DFT results

Formula, Case, Functional, Remark, Result
InGaZnO4 with an amorphous structure, "O atom (bonded to 3 In; 3.75 Å from the defect) at an O vacancy holding one H (charge +1; as H on metal; the missing O was bonded to 1 In, 2 Ga and 1 Zn; nearest metals Zn at 2.0 Å, Ga at 2.2 Å, In at 2.3 Å, Zn at 3.3 Å and Ga at 3.4 Å)", HSE06 on r²SCAN geometries, such values missed their lab check; a learned potential made the glass; includes a lasting rearrangement of the glass, ¹⁷O quadrupolar coupling constant C_Q 5.16 MHz
"Os/Os(0001), single adatom", -, RPBE, the same calculation in r2SCAN+rVV10 missed its lab check on metal adatoms, "adatom adsorption energy E_ads (gas-phase atom as zero, negative if bound) -6.115 eV"